Crystal, Symmetry, Case, Theory, Remark, Result
CoReP, Pnma, "+1.12% shear, axes [010] and [100]", PBE, -, average DOS within approximately ±0.4 eV of the Fermi level 0.814 states/eV per atom; strain energy E_s 0.430 meV atom⁻¹; shear stress σ_s 1.060 GPa
GaPtLiCl6, P-31c, -, r2SCAN, "doubtful: a missing or small moment may come from starting with too little spin, or none", average DOS within approximately ±0.4 eV of the Fermi level 0.448 states/eV per atom
MoRe3O12, Im-3m, -, PBE, doubtful, average DOS within approximately ±0.4 eV of the Fermi level 0.200 states/eV per atom
Ni8FeCo7, Fmmm, -, LDA, -, average DOS within approximately ±0.4 eV of the Fermi level 1.231 states/eV per atom; spin polarization around the Fermi energy -64.26 %; maximum site-projected spin moment 2.645 μ_B
Ga3B3N5As, P3m1, +0.75% isotropic strain within the (0001) plane, r2SCAN+rVV10, -, average DOS within approximately ±0.4 eV of the Fermi level 0.105 states/eV per atom; strain energy E_s 1.278 meV atom⁻¹; average in-plane stress (tensile positive) 3.410 GPa
La2Zn17, R-3m, -, optB88-vdW, -, average DOS within approximately ±0.4 eV of the Fermi level 0.278 states/eV per atom
Hf3Na2Cl8, R-3m, -, PBEsol, -, average DOS within approximately ±0.4 eV of the Fermi level 0.324 states/eV per atom
MoRu11, R32, -, PBEsol+SOC, -, average DOS within approximately ±0.4 eV of the Fermi level 0.897 states/eV per atom
MoNbN2, P-3m1, "P-3m1-ordered, unlike-pair fraction 25%", PBE, -, average DOS within approximately ±0.4 eV of the Fermi level 0.407 states/eV per atom
TaMg14Ca, P-6m2, -, PBEsol, -, average DOS within approximately ±0.4 eV of the Fermi level 0.593 states/eV per atom
WCoP, Pnma, "+1.5% shear, axes [100] and [010]", PBE, "doubtful: the average over energy may be far from the value at the Fermi level itself, and can even change the other way", average DOS within approximately ±0.4 eV of the Fermi level 0.637 states/eV per atom
AgMo6S8, R-3, uniaxial strain ∥ [1-100]: -0.75%, GFN1-xTB (tight binding), "doubtful: the cells may differ in a second way, such as a distortion that only some of them made, so their differences needn't come from the stated change", average DOS within approximately ±0.4 eV of the Fermi level 0.681 states/eV per atom; strain energy E_s -2.874 meV atom⁻¹; uniaxial stress (tension positive) 0.367 GPa
WGeSi, Cm, "[001] axis strained by +1.6%, remaining dimensions unchanged", PBEsol, -, average DOS within approximately ±0.4 eV of the Fermi level 0.209 states/eV per atom; strain energy E_s 4.678 meV atom⁻¹; uniaxial stress (tension positive) 6.523 GPa
monoclinic Ni4B3, -, +1% isotropic strain within the (001) plane, PBE, -, average DOS within approximately ±0.4 eV of the Fermi level 0.424 states/eV per atom; strain energy E_s 2.338 meV atom⁻¹; average in-plane stress (tensile positive) 3.951 GPa
bismuth-II, -, -, PBEsol, -, average DOS within approximately ±0.4 eV of the Fermi level 0.538 states/eV per atom
Pd3Nb4P8, P-4m2, under 9 GPa pressure, AM05, -, average DOS within approximately ±0.4 eV of the Fermi level 0.396 states/eV per atom